DFT results

[HSE06] GaN, Nb on the Ga site (NbGa): zero-phonon energy for hole capture at a centre of charge +1 = 2.37 eV, lattice relaxation energy for hole capture by the +1 charge state = 0.65 eV, mean phonon energy Eph for capture of a hole by the +1 charge state = 83 meV, lower limit on the Huang–Rhys factor for hole capture by a center of charge +1 = 7.8, classical activation energy for non-radiative capture of a hole by the defect with charge +1 = 1.15 eV, emission peak energy for radiative hole capture in charge state +1 = 1.72 eV
[r2SCAN ΔSCF on HSE06 geometries] Si4O5N2 on Si(001), Si atom (bonded to 3 O at 1.60 to 1.63 Å and 1 N at 1.70 Å; 3.0 Å from the defect's centre; 0.9 Å into the amorphous Si4O5N2 from the interface) at an N vacancy (charge -1; 3.0 Å into the amorphous Si4O5N2 from the interface) in a stack (remark: atoms' shifts narrowly missed their lab check; one small model of the interface; atoms move off their sites; the frozen core made Si's shifts 12% too large in test molecules): ΔBE (Si 2p, same atom, with defect minus without) = -0.06 eV
[r2SCAN-D4//ωB97X-D3(BJ)] GaCl(AsH₃)(g) dissociating to GaCl(g) and AsH₃(g) (remark: not checked against measurements): bond cleavage energy at 0 K = 0.12 eV
[CCSD(T)-corrected RPA+rSE//r2SCAN+rVV10] AlCl3 adsorbed on bare β-Si3N4(0001), coverage 0.67 per nm², intact (remark: not checked against measurements; counts from the monomer, though the vapour can be largely dimers; the surface is metastable, as it has a lower form; at best metastable, as a reacted form is lower in r2SCAN+rVV10): energy of adsorption, negative when adsorption is favorable = -4.12 eV
[rev-vdW-DF2] SiFCH₃* on Si-terminated t-MoSi₂(112): Bader net charge Q_ads = 0.12 e, change in work function due to adsorption of one adsorbate per 1.24 nm² = 0.01 eV, top harmonic vibrational frequency of the adsorbed species = 3020 1/cm
[r2SCAN+rVV10] Ti(OiPr)4 adsorbed on hydroxylated bixbyite Y2O3(111), with 3.1 bridging OH per nm², coverage 0.52 per nm², intact: sum of the net atomic Bader charges over the adsorbate = -0.30 e, vacuum level shift upon adsorption = -0.23 eV
[one-shot HSE06 on r2SCAN+rVV10 orbitals and geometries] freestanding ZrO₂ membrane with (101) faces and 8 cation layers, derived from the polar oIII polymorph (Pca2_1), polar axis c, with 1 NH3 taken up on each face per 37 Å² cell (remark: not checked against measurements; it may have no barrier to the lower form; sensitive to the arrangement of H; only metastable; the k-mesh can miss a band edge): IP of the P+ surface = 5.09 eV, E_vac − E_VBM at the negative polar surface = 6.36 eV, E_vac − E_CBM at the positive polar face = 1.21 eV, P− surface electron affinity = 2.49 eV, calculated Eg (counting any surface states) = 3.87 eV
[RPBE//r2SCAN+rVV10] otherwise clean Ge₀.₈₇₅Sn₀.₁₂₅(001)-(2×1) strained to the Ge lattice constant (−1.9%), reaction H* + H* → H2(g) (recombinative desorption) at neighbouring atoms of two dimers in one row (Ge-H and Ge-H), 2.56 nm² cell (remark: r2SCAN+rVV10 missed its lab check on barriers; a state with two lone dangling bonds may have a lower, spin-polarized form; one random arrangement of the alloy): activation energy = 1.12 eV, reverse barrier from the adsorbed products = 0.56 eV
[binary-encounter-Bethe (BEB) theory on Hartree-Fock orbitals with an ωB97M-V threshold] gaseous MoOBr3, name: tribromooxomolybdenum (remark: not checked against measurements; its ionization threshold is unsure; Hartree-Fock's electronic state may differ from DFT's): Maxwell-averaged electron ionisation rate coefficient ⟨σv⟩ at Te = 2 eV = 3.5e-16 m³/s, Maxwell-averaged electron ionisation rate coefficient ⟨σv⟩ at Te = 3 eV = 3.1e-15 m³/s, Maxwell-averaged electron ionisation rate coefficient ⟨σv⟩ at Te = 5 eV = 2.2e-14 m³/s, Maxwell-averaged electron ionisation rate coefficient ⟨σv⟩ at Te = 10 eV = 1.1e-13 m³/s
[ωB97M-V without VV10//ωB97X-D3(BJ)] gaseous AlMe(OEt), name: ethoxo(methyl)aluminium (remark: not checked against measurements): mean static electronic polarisability = 12.5 Å³
[binary-encounter-Bethe (BEB) theory on Hartree-Fock orbitals with an ωB97M-V threshold] gaseous AlH3(NEtMe2), name: (ethyldimethylamine)trihydridoaluminium (DMEAA) (remark: not checked against measurements): maximum of the total ionization cross section σ_ion(E) for electron collisions = 16.9 Å², electron kinetic energy at the ionisation cross-section peak (E_peak) = 70 eV
[ωB97M-V without VV10//ωB97X-D3(BJ)] gaseous Ru(OAc)3, name: tris(acetato)ruthenium (remark: not checked against measurements): mean static electronic polarisability = 18.9 Å³
[ωB97M(2)//PBE0-D3(BJ)] gas-phase reaction Ni(dmap)2 → Ni(dmap) + dmap, dmap: 1-dimethylamino-2-propoxide (remark: not checked against measurements; a ground state's spin is unsure): ΔH_rxn at 298 K = 473.1 kJ mol⁻¹
[RPBE] Ta-doped Σ19 (116)[11̄0] symmetric tilt grain boundary in bcc Mo, one solute atom per 0.61 nm² (remark: only its sign in r2SCAN was checked against measurements): ΔW_sep per solute atom (Rice-Wang), as-cleaved solute site, negative for embrittlement = 0.39 eV
[HISS] H_i defect in amorphous In-Zn oxide, cation ratio In:Zn = 5:1, 174-atom sample no. 3 (remark: a learned potential made the glass; the activation energy is too high, to judge by measurements; corrected for the glass's own relaxation): long-range migration barrier from the lowest-energy site, charge state +1 = 1.25 eV
[rev-vdW-DF2] clean copper (100) surface, ordered monolayer of the alkyne C6H10 (R-C≡CH → RCC* + ½ H2, R = butyl), 5.26 molecules per nm², 2 per cell (remark: this kind of calculation missed its lab check; such changes were mostly too negative): ΔΦ = -1.96 eV